(110)-oriented InP with a clean surface, etch step *InCl2 + Cl2(g) → *InCl2-Cl + Cl (on 1 P), where Cl is shared with In (Cl2 splitting its Cl-Cl bond; once the site has reacted with 2 Cl2), 1.47 nm² cell by r2SCAN+rVV10 (remark: the reference surface relaxed to a lower form) => length of the new In-Cl bond in the product 2.55 Å